Simulation summary

crystal, system, functional, remark, result
"initially bare TiN(100), after 11.2 exchanges per nm² of N for 2 O", "one impact of a neutral 25 eV Ar atom, incident along the normal, aimed at a point 0.1 Å from the highest Ti atom, on a line that passes 0.10 Å from Ti at the top and 1.69 Å from O 0.4 Å above the top, slab at 0 K, depths below the host's highest atom, negative above it", r2SCAN molecular dynamics, "one trajectory, not a mean", distance from the projectile to its nearest atom (at 1.2 fs) 4.21 Å; distance from the projectile to its nearest atom (at 7.1 fs) 3.62 Å; distance from the projectile to its nearest atom (at 13 fs) 2.97 Å; distance from the projectile to its nearest atom (at 18.9 fs) 2.32 Å; distance from the projectile to its nearest atom (at 26.2 fs) 1.64 Å; distance from the projectile to its nearest atom (at 28.8 fs) 1.53 Å
mixed H/F-terminated Si(111) obtained by exchanging 5.2 H per nm² for F on the fully H-capped top Si atoms, "one impact of a neutral 50 eV Ar atom, normal incidence, aimed 0.1 Å from the highest Si atom, on a line passing 0.10 Å from an H 1.5 Å above the top and 0.10 Å from an Si at the top, slab at 0 K, depths below the host's highest atom, negative above it", r2SCAN molecular dynamics, "one trajectory, not a mean", distance from the projectile to its nearest atom (at 0.8 fs) 2.95 Å; distance from the projectile to its nearest atom (at 5 fs) 2.31 Å; distance from the projectile to its nearest atom (at 9.2 fs) 1.72 Å; distance from the projectile to its nearest atom (at 13.4 fs) 1.31 Å; distance from the projectile to its nearest atom (at 16.7 fs) 1.12 Å; distance from the projectile to its nearest atom (at 18.2 fs) 1.22 Å